Computed values

With DFT (r2SCAN), we obtain for monoclinic lanthanum gold ruthenium oxide LaAuRuO₄ (P2₁/m) a magnetic moment of 0.00 μB per atom.
Calculations on monoclinic intermetallic CoGaAl₂ (C2/m) (no spin) with DFT (r2SCAN) yield a ρ of 5.31 g/cc, an E_coh of 4.00 eV atom⁻¹ and a D(E_F) of 0.21 per eV per atom.
With r2SCANh, we obtain for orthorhombic niobium oxide NbO₂ (Immm) a calculated band gap of 1.82 eV. Experiment gives NbO2 (I41/a) a band gap of 0.88 eV.
Calculations on monoclinic iron molybdenum oxide FeMoO₄ (P2₁) with r2SCAN+U yield a magnetic moment of 0.17 μB per atom.
Calculations on tetragonal copper beryllium oxide CuBe₂O₃ (P4₂/mmc) with r2SCAN+U yield an atomic volume of 8.1 Å³/atom.
Calculations on MgRu2O6 (Pbcn) with r2SCAN+rVV10 yield a bulk modulus B_0 of 175 GPa.
Calculations on monoclinic zirconium niobium tungsten nitride Zr₄NbWN₆ (Pm) with DFT (r2SCAN) yield an enthalpy of formation of -1.50 eV atom⁻¹.
With r2SCAN+rVV10, we obtain for La4CuP4O (Cm) a calculated band gap of 0.07 eV.